2H-CuInO2
functional: r²SCAN with spin–orbit coupling
remark: The undoped crystal's own electrons and holes change the coefficient by 10 μV/K or more up to 10¹⁹ per cm³ at 600 K and up to 10²⁰ at 900 K, and the second set's often at heavier doping and lower temperature too. Those values, of which some even have their sign reversed, hang on the gap, and on giving electrons and holes the same relaxation time. r2SCAN usually makes a gap too narrow. HSE06 gives these bands a gap of 1.68 eV
electrical conductivity per relaxation time σ/τ of the undoped material at 600 K: 0.025 ×10¹⁸ per Ω m s
electrical conductivity per relaxation time σ/τ of the undoped material at 900 K: 0.36 ×10¹⁸ per Ω m s

orthorhombic Ba4P2O (Cmce)
functional: HSE06 with spin–orbit coupling
electrical conductivity per relaxation time σ/τ of the undoped material at 900 K: 0.00044 ×10¹⁸ per Ω m s

orthorhombic SrMgGe (Pnma)
functional: HSE06 with spin–orbit coupling
undoped electrical conductivity over relaxation time along the c axis at 300 K: 0.00096 ×10¹⁸ per Ω m s
undoped electrical conductivity over relaxation time along the c axis at 600 K: 0.10 ×10¹⁸ per Ω m s
undoped electrical conductivity over relaxation time along the c axis at 900 K: 0.73 ×10¹⁸ per Ω m s

trigonal HgGeS (P3m1)
functional: HSE06 with spin–orbit coupling
electrical conductivity per relaxation time σ/τ of the undoped material at 600 K: 0.0027 ×10¹⁸ per Ω m s
electrical conductivity per relaxation time σ/τ of the undoped material at 900 K: 0.097 ×10¹⁸ per Ω m s

ScNbNi2Sn2 (R3m)
functional: r²SCAN with spin–orbit coupling
remark: The undoped crystal's own electrons and holes change the coefficient by 10 μV/K or more up to 10¹⁹ per cm³ at 600 K and up to 10²⁰ at 900 K, and the second set's often at heavier doping and lower temperature too. Those values, of which some even have their sign reversed, hang on the gap, and on giving electrons and holes the same relaxation time. HSE06 gives these bands a gap of 0.60 eV
electrical conductivity per relaxation time σ/τ of the undoped material at 300 K: 0.00027 ×10¹⁸ per Ω m s
electrical conductivity per relaxation time σ/τ of the undoped material at 600 K: 0.11 ×10¹⁸ per Ω m s
electrical conductivity per relaxation time σ/τ of the undoped material at 900 K: 0.97 ×10¹⁸ per Ω m s

orthorhombic TcP3 (Pnma)
functional: HSE06 with spin–orbit coupling
conductivity-to-relaxation-time ratio (undoped, a direction, 600 K): 0.0010 ×10¹⁸ per Ω m s
conductivity-to-relaxation-time ratio (undoped, a direction, 900 K): 0.031 ×10¹⁸ per Ω m s
intrinsic b-axis conductivity normalised by the relaxation time τ at 600 K: 0.00061 ×10¹⁸ per Ω m s
intrinsic b-axis conductivity normalised by the relaxation time τ at 900 K: 0.032 ×10¹⁸ per Ω m s
undoped electrical conductivity over relaxation time along the c axis at 600 K: 0.0012 ×10¹⁸ per Ω m s
undoped electrical conductivity over relaxation time along the c axis at 900 K: 0.043 ×10¹⁸ per Ω m s

tetragonal AgCuZnSiTe4 (I-4)
functional: HSE06 with spin–orbit coupling
conductivity-to-relaxation-time ratio (undoped, a direction, 600 K): 0.0017 ×10¹⁸ per Ω m s
conductivity-to-relaxation-time ratio (undoped, a direction, 900 K): 0.045 ×10¹⁸ per Ω m s
undoped electrical conductivity over relaxation time along the c axis at 600 K: 0.0014 ×10¹⁸ per Ω m s
undoped electrical conductivity over relaxation time along the c axis at 900 K: 0.036 ×10¹⁸ per Ω m s

tetragonal ThGeS (I4/mmm)
functional: r²SCAN with spin–orbit coupling
remark: The undoped crystal's own electrons and holes change the coefficient by 10 μV/K or more up to 10²¹ per cm³ at 300 K, up to 10²¹ at 600 K and up to 10²¹ at 900 K, and the second set's often at heavier doping and lower temperature too. Those values hang on the overlap, and on giving electrons and holes the same relaxation time. r2SCAN can close a real gap. HSE06 gives these bands no gap
electrical conductivity per relaxation time σ/τ of the undoped material at 300 K: 380 ×10¹⁸ per Ω m s
electrical conductivity per relaxation time σ/τ of the undoped material at 600 K: 350 ×10¹⁸ per Ω m s
electrical conductivity per relaxation time σ/τ of the undoped material at 900 K: 340 ×10¹⁸ per Ω m s